First-principles data

compound  method  remark  W_sep referenced to bulk-cut surfaces after relaxation [J/m2]  bulk cleavage energy on the grain boundary planes [J/m2]
Σ29 (423)[11-2] symmetric tilt grain boundary in bcc Ta  r2SCAN meta-GGA  not checked against measurements  4.47  5.81